When a substitutional W impurity at the Hf site (WHf) in orthorhombic HZO (space group Cmmm, #65) (each chemical potential set to the energy per atom of the pure element) is calculated with HSE06 (remark: a hybrid suits this metal reservoir poorly; not checked against measurements), the formation energy with Fermi level in mid gap is 4.73 eV, the most stable charge with Fermi level in mid gap is 2 e, the formation energy with Fermi level at valence band top (charge +2) is -0.58 eV, the formation energy with Fermi level at valence band top (charge +1) is 2.45 eV, the formation energy with Fermi level at valence band top (charge 0) is 6.09 eV and the formation energy with Fermi level at valence band top (charge -1) is 10.22 eV. When La on Cu's site in Cu2O (space group Pn-3m) (with the pure elements as reservoirs) is calculated with r²SCAN with HSE06 band edges (remark: not converged with the cell's size; not checked against measurements), the formation energy with Fermi level in mid gap is -3.40 eV and the most stable charge with Fermi level in mid gap is 2 e. When a substitutional Zn impurity at the As site (ZnAs) in α-arsenic(III) telluride (space group C2/m, #12) (4i Wyckoff site, 6 Te neighbours, mean distance 2.88 Å, chemical potentials set to the elemental phases) is calculated with r²SCAN+rVV10 with HSE06 band edges (remark: not checked against measurements), the formation energy with Fermi level in mid gap is -0.38 eV and the most stable charge with Fermi level in mid gap is -1 e. We ran HSE06 on interstitial P in CuAu-ordered GaAlAs2 (space group P-4m2) (an ordered alloy, with the pure elements as reservoirs) (remark: a lower state may be missing; not checked against measurements) and found that its formation energy with Fermi level in mid gap is 3.05 eV, its most stable charge with Fermi level in mid gap is -1 e, its formation energy with Fermi level at valence band top (charge +1) is 2.29 eV and its formation energy with Fermi level at valence band top (charge -1) is 3.98 eV. When C on Si's site in GeSi3 (space group P-4m2) (an ordered alloy, on the 1c site with 4 Si neighbours at a mean 2.36 Å, with the pure elements as reservoirs) is calculated with HSE06 (remark: not checked against measurements), the formation energy with Fermi level in mid gap is 1.71 eV, the most stable charge with Fermi level in mid gap is 0.00 e and the formation energy with Fermi level at valence band top (charge 0) is 1.71 eV. When a substitutional S impurity at the C site (SC) in 4H-silicon carbide (space group P6_3mc, #186) (at the 2b position with 4 silicon neighbors averaging 1.88 Å away, atoms exchanged with the elements in their pure form) is calculated with HSE06 (remark: not checked against measurements), the formation energy with Fermi level in mid gap is 1.93 eV, the most stable charge with Fermi level in mid gap is 2 e and the formation energy with Fermi level at valence band top (charge +2) is -1.21 eV. We ran rev-vdW-DF2 with HSE06 band edges on a substitutional Pt impurity at the Cd site (PtCd) in zinc blende cadmium telluride (each chemical potential set to the energy per atom of the pure element) (remark: not checked against measurements) and found that its formation energy with Fermi level in mid gap is 2.08 eV and its most stable charge with Fermi level in mid gap is 0.00 e. We ran rev-vdW-DF2 with HSE06 band edges on interstitial W (W_{i}) in zinc blende GeSi (each chemical potential set to the energy per atom of the pure element) (remark: a lower state may be missing; not checked against measurements) and found that its formation energy with Fermi level in mid gap is 3.83 eV and its most stable charge with Fermi level in mid gap is 0.00 e. When a substitutional Ti impurity at the Dy site (TiDy) in bixbyite dysprosium(III) oxide (Wyckoff 8a site with 6 O neighbours, mean distance 2.28 Å, chemical potentials set to the elemental phases) is calculated with r²SCAN with HSE06 band edges (remark: the guest's 4f shell is frozen; not checked against measurements), the formation energy with Fermi level in mid gap is 0.75 eV and the most stable charge with Fermi level in mid gap is 1 e. We ran rev-vdW-DF2 with HSE06 band edges on a substitutional Ru impurity at the Nb site (RuNb) in zeta-niobia (each chemical potential set to the energy per atom of the pure element) (remark: not checked against measurements) and found that its formation energy with Fermi level in mid gap is 7.00 eV and its most stable charge with Fermi level in mid gap is 0.00 e. We ran rev-vdW-DF2 with HSE06 band edges on a substitutional Hf impurity at the Sr site (HfSr) in cubic strontium titanium oxide (each chemical potential set to the energy per atom of the pure element) (remark: not checked against measurements) and found that its formation energy with Fermi level in mid gap is -1.34 eV and its most stable charge with Fermi level in mid gap is 2 e. We ran r²SCAN with HSE06 band edges on a substitutional Re impurity at the Al site (ReAl) in corundum (aluminium oxide) (each chemical potential set to the energy per atom of the pure element) (remark: not checked against measurements) and found that its formation energy with Fermi level in mid gap is 7.27 eV and its most stable charge with Fermi level in mid gap is 1 e. We ran r²SCAN with HSE06 band edges on interstitial B (B_{i}) in ferroelectric orthorhombic hafnium dioxide (each chemical potential set to the energy per atom of the pure element) (remark: a lower state may be missing; not checked against measurements) and found that its formation energy with Fermi level in mid gap is 1.28 eV and its most stable charge with Fermi level in mid gap is 3 e. When interstitial Cl (Cl_{i}) in 3R-molybdenum(IV) sulfide (each chemical potential set to the energy per atom of the pure element) is calculated with HSE06 (remark: a lower state may be missing; not checked against measurements), the formation energy with Fermi level in mid gap is 3.30 eV, the most stable charge with Fermi level in mid gap is 1 e, the formation energy with Fermi level at valence band top (charge +1) is 2.63 eV and the formation energy with Fermi level at valence band top (charge -1) is 4.01 eV. We ran rev-vdW-DF2 with HSE06 band edges on a substitutional Cl impurity at the O site (ClO) in beta-gallia (4i Wyckoff site, 3 Ga neighbours, mean distance 1.91 Å, chemical potentials set to the elemental phases) (remark: not converged with the cell's size; not checked against measurements) and found that its formation energy with Fermi level in mid gap is 1.74 eV and its most stable charge with Fermi level in mid gap is 1 e. We ran rev-vdW-DF2 with HSE06 band edges on interstitial O (O_{i}) in monoclinic GaAl7N8 (space group Cm, #8) (ordered alloy, elemental reference states for all atomic chemical potentials) (remark: a lower state may be missing; not checked against measurements) and found that its formation energy with Fermi level in mid gap is 1.28 eV and its most stable charge with Fermi level in mid gap is 0.00 e. We ran r²SCAN+rVV10 with HSE06 band edges on Ge on As's site in monoclinic As2Se3 (space group P21/c) (on the 4e site with 3 Se neighbours at a mean 2.42 Å, with the pure elements as reservoirs) (remark: not checked against measurements) and found that its formation energy with Fermi level in mid gap is 0.21 eV and its most stable charge with Fermi level in mid gap is -1 e. We ran rev-vdW-DF2 with HSE06 band edges on Mg on In's site in In3AlAs4 (space group P-43m) (an ordered alloy, with the pure elements as reservoirs) (remark: not checked against measurements) and found that its formation energy with Fermi level in mid gap is -0.28 eV and its most stable charge with Fermi level in mid gap is -1 e. We ran HSE06 on a substitutional As impurity at the N site (AsN) in monoclinic ScAl7N8 (space group Cm, #8) (alloy with ordered site occupancy, 2a crystallographic site with 4 adjacent aluminum atoms, 1.94 Å away on average, μ_i set to the energy per atom of each pure element) (remark: not checked against measurements) and found that its formation energy with Fermi level in mid gap is 3.78 eV, its most stable charge with Fermi level in mid gap is 0.00 e, its formation energy with Fermi level at valence band top (charge +2) is 1.81 eV, its formation energy with Fermi level at valence band top (charge +1) is 2.43 eV and its formation energy with Fermi level at valence band top (charge 0) is 3.78 eV. When a substitutional W impurity at the Ta site (WTa) in LiNbO3-type lithium tantalate (each chemical potential set to the energy per atom of the pure element) is calculated with HSE06 (remark: a hybrid suits this metal reservoir poorly; not checked against measurements), the formation energy with Fermi level in mid gap is 2.37 eV, the most stable charge with Fermi level in mid gap is 1 e, the formation energy with Fermi level at valence band top (charge +1) is -0.37 eV, the formation energy with Fermi level at valence band top (charge 0) is 3.85 eV, the formation energy with Fermi level at valence band top (charge -1) is 8.36 eV and the formation energy with Fermi level at valence band top (charge -2) is 13.16 eV. We ran rev-vdW-DF2 with HSE06 band edges on a substitutional vanadium dopant in cubic carbon (space group Fd-3m, #227) (each chemical potential set to the energy per atom of the pure element) (remark: not converged with the cell's size; not checked against measurements) and found that its formation energy with Fermi level in mid gap is 8.91 eV and its most stable charge with Fermi level in mid gap is 0.00 e. We ran HSE06 on a substitutional Pb impurity at the Al site (PbAl) in zinc blende aluminum arsenide (space group F-43m, #216) (each chemical potential set to the energy per atom of the pure element) (remark: a lower state may be missing; not checked against measurements) and found that its formation energy with Fermi level in mid gap is 1.97 eV, its most stable charge with Fermi level in mid gap is 1 e, its formation energy with Fermi level at valence band top (charge +1) is 0.93 eV, its formation energy with Fermi level at valence band top (charge 0) is 2.52 eV and its formation energy with Fermi level at valence band top (charge -1) is 4.47 eV. We ran r²SCAN+rVV10 with HSE06 band edges on In on Cd's site in wurtzite CdSe (space group P63mc) (with the pure elements as reservoirs) (remark: not checked against measurements) and found that its formation energy with Fermi level in mid gap is -0.31 eV and its most stable charge with Fermi level in mid gap is 1 e. We ran rev-vdW-DF2 with HSE06 band edges on interstitial Cr in AlSb (space group F-43m) (with the pure elements as reservoirs) (remark: a lower state may be missing; not checked against measurements) and found that its formation energy with Fermi level in mid gap is 2.18 eV and its most stable charge with Fermi level in mid gap is 1 e.